formula	symmetry	theory	result
RuRh4Pd	P4/mmm	DFT (r2SCAN)	calculated electronic band gap 0.00 eV
BiV5O10	C2/m	r2SCAN+U	distance to the convex hull 7 meV/atom; ρ_calc 5.67 g/cm^3; ΔH_f (incl. SOC) -2.326 eV per atom
Th(SeO3)2	P21/c	DFT (r2SCAN)	compression modulus 42 GPa
C11H18BNO5	P21	r2SCAN+rVV10	electric field gradient V_zz at B 3.04 ×10²¹ V/m²; B-site field-gradient asymmetry parameter 0.43; magnitude of the B quadrupole coupling constant 2.98 MHz; highest nuclear quadrupole resonance frequency of boron 1.54 MHz; electric field gradient V_zz at N 2.55 ×10²¹ V/m²; N-site field-gradient asymmetry parameter 0.92
C10H8N2O3S	P-1	r2SCAN+rVV10	occupation n_2p per C atom 2.8; mean energy of the filled carbon 2p states measured from the valence band edge -4.98 eV; occupation n_1s per H atom 0.7; mean energy of the filled hydrogen 1s states measured from the valence band edge -6.05 eV; occupation n_2p per O atom 4.9; mean energy of the filled oxygen 2p states measured from the valence band edge -2.43 eV
LiSc(CN2)2	Pbcn	DFT (r2SCAN)	r2SCAN gap without SOC 3.23 eV
LiTlZn2O4	I-42m	r2SCAN shifted to the HSE06 gap	calculated offset of the absorption onset above the band gap 0.01 eV; direct-transition absorption onset at α = 10 × 10⁴ cm⁻¹ 2.31 eV; direct absorption coefficient at 589 nm 7.9 per μm; photovoltaic efficiency limit of a 0.5 μm film from direct optical transitions 25.8 %
Au13In2	P-1	DFT (r2SCAN)	nearest-neighbour spacing d(Au–Au) 2.78 Å; shortest Au–In distance 2.80 Å